First-principles data

compound	system	theory	remark	¹⁷O isotropic hyperfine coupling constant [MHz]	principal value of A(¹⁷O) with the smallest magnitude [MHz]	principal ¹⁷O HFCC (middle in magnitude) [MHz]	principal value of A(¹⁷O) with the largest magnitude [MHz]
amorphous InGaZnO4	O atom (neighbours Ga at 1.83 Å (which has 4 O), Zn at 2.07 Å (4 O), In at 2.18 Å (5 O); H at 2.06 Å; 2.06 Å from the defect) at interstitial H (charge 0; as H on metal; nearest metals Zn at 2.0 Å, Ga at 2.5 Å, Zn at 2.6 Å, Ga at 2.8 Å and Ga at 3.2 Å)	LAK on r2SCAN geometries	a learned potential made the glass; the structure isn't a minimum in HSE06; this form is never the stable one in HSE06	-101	-76.0	-76.0	-151